Calculated properties

formula & functional & remark & electronic dielectric constant ε_el & static permittivity ε_s \\
\hline
amorphous Si–Ca–O–N (27.5 at.% Si, 16.1 at.% Ca, 27.1 at.% O and 29.3 at.% N) & r²SCAN+rVV10 & a learned potential made the glass & 3.40 & 10.3 \\
amorphous Ta94Al6 oxide & r²SCAN+rVV10 & a learned potential made the glass & 4.24 & 19.7 \\
amorphous Y–Hf–O (35.3 at.% Y, 3.9 at.% Hf and 60.8 at.% O) & r²SCAN+rVV10 & a learned potential made the glass & 3.92 & 19.3 \\
amorphous In–Ga–Zn–Sn–O (21.2 at.% In, 7.2 at.% Ga, 6 at.% Zn, 5.6 at.% Sn and 59.9 at.% O) & r²SCAN+rVV10 & a learned potential made the glass & 4.29 & 15.1 \\
amorphous Bi–Al–W–Te–O (13.9 at.% Bi, 7.5 at.% Al, 3.6 at.% W, 10.7 at.% Te and 64.3 at.% O) & r²SCAN+rVV10 & a learned potential made the glass & 4.25 & 19.4 \\
amorphous Zr–Ta–La–O (28.2 at.% Zr, 3 at.% Ta, 2 at.% La and 66.8 at.% O) & r²SCAN+rVV10 & a learned potential made the glass & 4.66 & 25.0 \\
amorphous Hf79Al21 oxynitride with 7% N & r²SCAN+rVV10 & a learned potential made the glass & 4.33 & 19.0 \\
amorphous SiN:H (43 at.% Si, 31 at.% N and 26 at.% H, 1.986 g/cm3) & r²SCAN+rVV10 & a learned potential made the glass & 5.15 & 7.61 \\
amorphous SiSeS (atomic ratio Si:Se:S = 21:21:58) & r²SCAN+rVV10 & a learned potential made the glass & 4.18 & 5.05 \\
amorphous Al–Y–Zr–O (19.5 at.% Al, 14.8 at.% Y, 4.7 at.% Zr and 60.9 at.% O) & r²SCAN+rVV10 & a learned potential made the glass & 3.48 & 13.5 \\
amorphous Sn67Ga19Zn14 oxide & r²SCAN+rVV10 & a learned potential made the glass & 4.22 & 15.2 \\
amorphous Sn–Ga–In–O (15.8 at.% Sn, 13.3 at.% Ga, 7.7 at.% In and 63.2 at.% O) & r²SCAN+rVV10 & a learned potential made the glass & 4.11 & 14.3 \\
amorphous Zr–Ta–Ti–O (17.2 at.% Zr, 8.6 at.% Ta, 6.1 at.% Ti and 68.1 at.% O) & r²SCAN+rVV10 & a learned potential made the glass & 4.72 & 22.1 \\
amorphous Al–Si–Y–O (16.1 at.% Al, 12.7 at.% Si, 8.6 at.% Y and 62.5 at.% O) & r²SCAN+rVV10 & a learned potential made the glass & 2.85 & 9.01 \\
amorphous In–Zn–O (22.6 at.% In, 21.7 at.% Zn and 55.7 at.% O) & r²SCAN+rVV10 & a learned potential made the glass & 4.49 & 14.0 \\
amorphous Zr–Al–Hf–Y–O–N (17.5 at.% Zr, 11.5 at.% Al, 4.1 at.% Hf, 4.1 at.% Y, 55.3 at.% O and 7.5 at.% N) & r²SCAN+rVV10 & a learned potential made the glass & 4.42 & 19.9 \\
amorphous Al–Y–Zr–La–O (24.2 at.% Al, 5.8 at.% Y, 5.1 at.% Zr, 3.9 at.% La and 61 at.% O) & r²SCAN+rVV10 & a learned potential made the glass & 3.32 & 13.4 \\
amorphous La–Ta–Si–Hf–O (15.1 at.% La, 8.6 at.% Ta, 7.2 at.% Si, 3.4 at.% Hf and 65.6 at.% O) & r²SCAN+rVV10 & a learned potential made the glass & 3.77 & 17.3 \\
amorphous Zn–Sn–Ge–O (33.3 at.% Zn, 7.1 at.% Sn, 4 at.% Ge and 55.6 at.% O) & r²SCAN+rVV10 & a learned potential made the glass & 4.10 & 12.7 \\
amorphous GeSeS (atomic ratio Ge:Se:S = 33:37:30) & r²SCAN+rVV10 & a learned potential made the glass & 5.54 & 7.95 \\
amorphous Zn65In25Al10 oxide & r²SCAN+rVV10 & a learned potential made the glass & 4.20 & 13.5 \\
amorphous Al59Sr31Si10 oxide & r²SCAN+rVV10 & a learned potential made the glass & 2.73 & 9.20 \\
amorphous Ge–Nb–Ti–O (20 at.% Ge, 9.2 at.% Nb, 2.5 at.% Ti and 68.2 at.% O) & r²SCAN+rVV10 & a learned potential made the glass; the cells have voids & 3.20 & 9.17 \\
amorphous In–Sn–O (37.6 at.% In, 2 at.% Sn and 60.4 at.% O) & r²SCAN+rVV10 & a learned potential made the glass & 4.55 & 17.3 \\
amorphous Bi–Ta–O (19 at.% Bi, 15 at.% Ta and 66 at.% O) & r²SCAN+rVV10 & a learned potential made the glass & 4.89 & 29.6 \\
amorphous Si–Al–O–N (22.8 at.% Si, 14 at.% Al, 57 at.% O and 6.3 at.% N) & r²SCAN+rVV10 & a learned potential made the glass & 2.57 & 6.04 \\
amorphous SiBN:H (20 at.% Si, 29 at.% B, 21 at.% N and 30 at.% H, 1.978 g/cm3) & r²SCAN+rVV10 & a learned potential made the glass & 6.00 & 8.75 \\
amorphous Ta–Ti–Hf–O (18.5 at.% Ta, 8.5 at.% Ti, 3.3 at.% Hf and 69.7 at.% O) & r²SCAN+rVV10 & a learned potential made the glass & 4.54 & 20.0 \\
amorphous Hf–Zr–O (21.7 at.% Hf, 11.7 at.% Zr and 66.7 at.% O) & r²SCAN+rVV10 & a learned potential made the glass & 4.51 & 21.8 \\
amorphous Zn–Mg–Hf–In–O (20.6 at.% Zn, 12.5 at.% Mg, 9.4 at.% Hf, 2.2 at.% In and 55.3 at.% O) & r²SCAN+rVV10 & a learned potential made the glass & 3.78 & 14.0 \\
amorphous Zr–Hf–La–O–N (18.1 at.% Zr, 10.8 at.% Hf, 7.2 at.% La, 54.3 at.% O and 9.6 at.% N) & r²SCAN+rVV10 & a learned potential made the glass & 4.97 & 23.8 \\
amorphous Ta–Ge–Zr–O (17.6 at.% Ta, 9.1 at.% Ge, 3.6 at.% Zr and 69.6 at.% O) & r²SCAN+rVV10 & a learned potential made the glass & 3.79 & 14.2 \\